Simulation summary

PET-OMat-S (machine-learned potential) gives a neutral missing In atom (v_{In}) in zinc-blende indium antimonide (32-atom cell, Sb-rich) a ΔEf of 1.92 eV.
OFR2 gives a neutral Ca vacancy in Ca2Pt6Si3 (P31m) (33-atom cell, from the pure elements) (remark: doubtful: it includes the strain energy of another functional's geometry) a ΔEf of 3.90 eV.
BLYP predicts that a neutral missing La atom (v_{La}) in cubic Ge3 La4 (#220) (28-atom cell, Ge-rich) (remark: doubtful: it includes the strain energy of another functional's geometry) has a ΔEf of 1.10 eV.
r²SCAN gives a neutral H interstitial in K2RuF2Cl4 (C2/m) (36-atom cell, from the pure elements) a ΔEf of 2.26 eV.